Simulation summary

## rutile TiO2 (P42/mnm), Al on Ti's site next to a vacancy of O, charge +2, spin 1/2, about C1 symmetry, nucleus: Al with 5 O at 1.77 to 1.92 Å, part of the defect, 1.92 Å from the atom with the most spin
PBEsol on HSE06 geometries results
quadrupole coupling eQVzz/h of ²⁷Al: 6.51 MHz
net spin on the atom (in its Voronoi cell): -0.007 electrons

## GaF3(01-12) slab at its fivefold-coordinated site, reaction Ga* + F* + CH3OH(g) → Ga(OCH3)* + HF(g) at a top Ga atom (originally bonded to 5 F), cell area 2.01 nm²
r²SCAN+rVV10 results
remark: not checked against measurements
reaction energy of the ligand's uptake: -0.22 eV

## monoclinic hafnia, Au interstitial defect (Au_{i}), total spin moment of 0 μB in the +3 charge state and 1 μB in the +2 charge state
DD-r²SCAN results
remark: one charge is never the lowest (negative U); such values missed their lab check
relaxation energy (charge +3, from the geometry of charge +2): 1.33 eV
Huang Rhys factor (charge +3, from the geometry of charge +2): 26
effective phonon energy (charge +3, along the +3/+2 configuration coordinate): 47 meV
relaxation energy (charge +2, from the geometry of charge +3): 1.45 eV
Huang Rhys factor (charge +2, from the geometry of charge +3): 31
effective phonon energy (charge +2, along the +3/+2 configuration coordinate): 43 meV

## surface-fluorinated bixbyite In2O3(111) (F coverage: 3.4 atoms/nm²), top In atom (originally bonded to 3 O and 3 F) carrying 3 Br (the surface has 3 F fewer), cell area 1.78 nm²
r²SCAN+rVV10 results
remark: a state may be metastable
Bader charge of the In atom: 1.79 e
total Bader charge of the ligands: -1.62 e
outward displacement of the In atom: 0.08 Å
length of the In atom's shortest bond to the surface: 2.10 Å
number of the In atom's remaining bonds to the surface: 3

## freestanding ZrO2 membrane with (100) faces and 6 cation layers, derived from the polar oIII polymorph (Pca2_1), polarization axis c, 1×2 in-plane supercell, no surface passivation, 1 Zr replaced by Sr plus 1 O vacancy per 51 Å², substitution one cation layer below the outermost
PBEsol on r²SCAN+rVV10 geometries results
remark: the same calculation in r2SCAN+rVV10 missed its lab check; includes a move of the O vacancy to the surface; the doped film is only metastable with the dopants in the middle
segregation energy from the film's middle (negative if favorable): -0.716 eV per Sr

## bare Ru(0001) surface, band of the C-H stretch of CH3 bonded to Ru and Si (the 2nd highest in wavenumber of 3 such; one mode per cell) at the reacting site before the step Cl* + SiMe3* → SiMe3Cl (earlier: SiMe3Cl dissociates at its bond to Cl), simulation cell of 1.0 nm²
rev-vdW-DF2 results
remark: not checked against measurements
infrared intensity (per cell, field normal to the surface): 0.1 km/mol

## H3PO4-mediated Si–N bond hydrolysis in Si(CH3)(NH2)2–NHSiH3 (SiCN cluster model) in water, associative pathway, 3 additional explicit waters, etchant concentration 1 mol/L
PBE0-D3(BJ)/SMD//B3LYP-D4 results
remark: this method missed its lab check
Gibbs energy of the reactant complex relative to the separated reactants (25 °C): -27.6 kJ/mol
Gibbs energy of the first transition state relative to the separated reactants (Si-O forms, 25 °C): 15.5 kJ/mol
Gibbs energy of the first intermediate relative to the separated reactants (adduct, 25 °C): -13.4 kJ/mol
Gibbs energy of the second transition state relative to the separated reactants (2 H transfers, 25 °C): -10.2 kJ/mol
Gibbs energy of the second intermediate relative to the separated reactants (adduct, 25 °C): -58.0 kJ/mol
Gibbs energy of the third transition state relative to the separated reactants (H transfer, 25 °C): -25.7 kJ/mol

## gaseous RuHCl, name: chlorohydridoruthenium
ωB97X-D3(BJ) results
remark: a ground state's spin is unsure
Ru-H distance: 1.679 Å
Ru-Cl distance: 2.262 Å
Cl-Ru-H angle: 156 degrees

## W (tungsten) (Im-3m), freestanding 0.6-nm-diameter nanowire oriented along the [110] direction, 8 atoms per unit cell, T = 300 K, transport along the wire axis
RPBE on rescaled r²SCAN geometries results
remark: not checked against measurements
ballistic conductance (Fermi level shifted by -0.2 eV): 4.23 G₀
ballistic conductance (Fermi level shifted by -0.1 eV): 4.69 G₀
ballistic conductance (Fermi level shifted by +0.1 eV): 2.57 G₀
ballistic conductance (Fermi level shifted by +0.2 eV): 2.47 G₀

## AlN(0001), with NH2 on three in four of the top Al atoms and NH3 on the rest, reaction N-H* + Ru(EtCp)(dmpd) → N-Ru(EtCp)* + Hdmpd (Ru(EtCp)(dmpd) = (2,4-dimethylpentadienyl)(ethylcyclopentadienyl)ruthenium), 1.00 nm² cell, gas at 10 Pa
transition-state theory on r²SCAN+rVV10 results
remark: this method missed its lab check on sticking probabilities; a higher saddle may lie on the way; crowded by its periodic images; the polar slab has an unscreened field
log10 of the net rate per site in s⁻¹, ignoring competing reactions (150 °C): -25.2
log10 of the net rate per site in s⁻¹, ignoring competing reactions (250 °C): -20.6
log10 of the net rate per site in s⁻¹, ignoring competing reactions (350 °C): -17.5
log10 of the net rate per site in s⁻¹, ignoring competing reactions (450 °C): -15.2

## reorganized amorphous Si3N4 network with fluorine and NH present, one impact of a neutral 50 eV Ar atom, incident along the normal, on a line that passes 1.77 Å from H 0.7 Å above the top and 1.30 Å from N at the top, slab at 0 K, depths below the host's highest atom, negative above it
r²SCAN molecular dynamics results
remark: the total energy wasn't well conserved; one trajectory, not a mean; a learned potential made the glass
gain in potential energy (at 230.9 fs): 19.50 eV
gain in potential energy (at 312 fs): 15.60 eV

## reaction Rh(acac)(cod)* → Rh(cod)* + acac* on Rh(111) precovered with 1.3 acac per nm², 1.57 nm² cell, acac: acetylacetonate, cod: 1,5-cyclooctadiene
harmonic transition-state theory on optB88-vdW//rev-vdW-DF2 results
remark: the same calculation in rev-vdW-DF2 missed its lab check on clean surfaces' barriers; may be too fast, as any rise to the separated fragments isn't counted
log10 of the forward rate constant in s⁻¹ (200 °C): 9.4
log10 of the forward rate constant in s⁻¹ (300 °C): 10.2
log10 of the forward rate constant in s⁻¹ (400 °C): 10.7
log10 of the reaction probability per collision from the gas (300 °C, if the layer doesn't block it): 0.0

## the reaction Al(N(CH3)2)Br2* → Al(N(CH3)2)Br* + Br* on Al/Sc-terminated Al3Sc(111)
r²SCAN+rVV10//rev-vdW-DF2 results
remark: the same calculation in rev-vdW-DF2 missed its lab check
activation barrier from the adsorbed reactant: 0.11 eV
energy of the transition state relative to the gas-phase reactant: -2.05 eV

## gaseous Mn2(C8H19N2)2(NEt2)2 (C8H19N2 has SMILES CC[N-]C(C)(C)CN(C)C), from the crystal with space group P-1, 2 formula units per primitive cell
r²SCAN on an unrelaxed geometry taken from a crystal results
remark: the crystal's bond lengths may be wrong, to judge by measurements
energy of the S = 5 state relative to the broken-symmetry S = 0 state: 25.0 kJ/mol
energy of the broken-symmetry S = 1 state relative to the broken-symmetry S = 0 state: 144.0 kJ/mol
energy of the S = 4 state relative to the broken-symmetry S = 0 state: 161 kJ/mol
energy of the broken-symmetry S = 2 state relative to the broken-symmetry S = 0 state: 197.0 kJ/mol
energy of the S = 3 state relative to the broken-symmetry S = 0 state: 215 kJ/mol
energy of the S = 0 state relative to the broken-symmetry S = 0 state: 566 kJ/mol

## α-quartz SiO2 (P3221), B on Si's site, charge 0, spin 1/2, about C1 symmetry, nucleus: Si with 4 O at 1.61 to 1.62 Å, 4.18 Å from the atom with the most spin
PBEsol on HSE06 geometries results
remark: the isotropic part lacks core polarization
isotropic ²⁹Si hyperfine coupling a: 1.48 MHz
axial ²⁹Si hyperfine coupling b (A∥ = a + 2b): -0.17 MHz

## aqueous conversion of [La(C2H3O2)(H2O)8]²⁺ (tricapped trigonal prismatic, singlet, ligand bound by 1 carboxyl O) to [La(C2H3O2)(H2O)7]²⁺ (dodecahedral, singlet, ligand bound by 1 carboxyl O), balanced by liquid water; ligand, in any protonation state: acetate
PBE0-D3(BJ)/SMD//B3LYP-D4 with no outer waters results
remark: not checked against measurements
standard Gibbs energy change at 25 °C: 1.6 kJ/mol